Calculated properties

With PBEsol at r²SCAN's lattice, we obtain for Al on La's site next to Y on La's site in hexagonal La2O3 (P-3m1) (charge 0, C1 but nearly Cs symmetry) a mean distance from Al to 4 O neighbours (for the defect's Al) of 1.810 Å.